DFT results

According to PBEsol, LaSeF [P-6m2] (remark: without LO-TO splitting) has a highest phonon wavenumber at q = 0 (without LO–TO splitting) of 310 cm-1. At the EAM (force field) level, D022 TaPd3 [#139] (+2.4% uniaxial deformation along [100]) (remark: without LO-TO splitting) shows a highest phonon wavenumber at q = 0 (without LO–TO splitting) of 193 cm-1.